Q: What does DSH give for orthorhombic LiAsCO [Cmcm]?
A: The calculated electronic band gap is 3.57 eV.

Q: What does OFR2 give for AgCu2Br4 [I-4]?
A: The density of electronic states g(E) within roughly 0.2 eV on either side of the Fermi level is 0.965 states/eV per atom.